Simulation summary

Task: estimate the RPBE//rev-vdW-DF2 result for CCCHCHCHCO* dissociation to CCHCHCHCC* + O* at the (111) surface of copper (remark: not checked against measurements).
Answer: ΔE of reaction with adsorbates at infinite separation 1.02 eV

Q: What does optB88-vdW//rev-vdW-DF2 give for the reaction Zn(C2H5)F* → Zn(C2H5)* + F* on Ru(0001) (remark: this method puts whole depositions too far uphill)?
A: The ΔE of reaction with adsorbates at infinite separation is -0.04 eV.

Task: estimate the r2SCAN+rVV10//rev-vdW-DF2 result for Co(PF2)(PF3)* → Co(PF2)* + PF3* on Al/Co-terminated CoAl(110) (remark: this method puts whole depositions too far uphill; the energy of spin polarization is rev-vdW-DF2's; the slab's lower magnetic state isn't used).
Answer: ΔE of reaction with adsorbates at infinite separation -0.21 eV

Q: What does HSE06-D3(BJ)//r2SCAN+rVV10 give for the reaction [C6H5S]* + HfCp(NMe2)3 → NMe2* + [C6H5S]Hf(C5H5)(NMe2)2 (HfCp(NMe2)3 = (cyclopentadienyl)tris(dimethylamido)hafnium) at a full inhibitor layer of benzenethiol (bound by PhSH + OH* → C6H5S* + H2O; 4.2 per nm²) on amorphous HfO2 surface with an OH density of 6.7 nm⁻² (slab cell with a surface area of 1.19 nm²) (remark: not checked against measurements; one patch of a glass that a learned potential made)?
A: The ΔE, separated reactants → adsorbed products is -0.72 eV and the reaction energy to the fully separated products, referenced to the separated reactants is 0.19 eV.

Q: What does r2SCAN+rVV10 give for the reaction O-H* + Ru(tmm)(CO)3 → O-Ru(CO)3(tmm·H)* (Ru(tmm)(CO)3 = tricarbonyl(trimethylenemethane)ruthenium) on amorphous Si2N2O surface terminated with 1.7 NH2, 3.4 OH and 3.4 NH groups per nm² (slab cell with a surface area of 1.18 nm²) (remark: not checked against measurements; its edge-sharing tetrahedra may be unusually reactive; one patch of a glass that a learned potential made; the slab has a lower form)?
A: The ΔE, separated reactants → adsorbed products is -0.57 eV.

Q: What does r2SCAN+rVV10 give for the reaction SiH2(g) → SiH2* (addition to dangling bonds; the Si atom bridges the two sites) at the two atoms of one dimer (bare Ge and bare Ge) on clean Ge(001)-2×1 (2.56 nm² cell) (remark: not checked against measurements; a structure isn't fully relaxed)?
A: The energy change on going from the separated reactants to the product is -3.17 eV.

Task: estimate the r2SCAN+rVV10//rev-vdW-DF2 result for the reaction SiHI2* → SiI2* + H* on Si-terminated ZrSi2(021) (axes c < a < b) (remark: not checked against measurements).
Answer: ΔE of reaction with adsorbates at infinite separation -0.45 eV

Task: estimate the optB88-vdW//rev-vdW-DF2 result for the surface step SiCl2OH(ads) → SiCl2(ads) + OH(ads) on CsCl-structured RuSi(110) with mixed Ru/Si termination (remark: not checked against measurements).
Answer: ΔE of reaction with adsorbates at infinite separation 0.69 eV